r2SCAN ΔSCF on HSE06 geometries predicts that an N atom (bonded to 1 N at 1.53 Å and 2 Si at 1.81 to 1.86 Å; 0.0 Å from the defect's centre; 3.4 Å into the amorphous Si3N4 from the interface at the N face (000-1) of Al0.25Ga0.75N) at an N dangling bond (backed by two Si) (charge +1; 3.4 Å into the amorphous Si3N4 from the interface at the N face (000-1) of Al0.25Ga0.75N) in a stack of Si$_{3}$N$_{4}$ on polar-face Al$_{0.25}$Ga$_{0.75}$N (remark: atoms' shifts narrowly missed their lab check; one small model of the interface; the defect has rebonded away from its first site; includes this model's interface dipole) has a ΔE$_{B}$(N 1s) with respect to the mean E$_{B}$ inside the Al$_{0.25}$Ga$_{0.75}$N without the defect of 1.93 eV.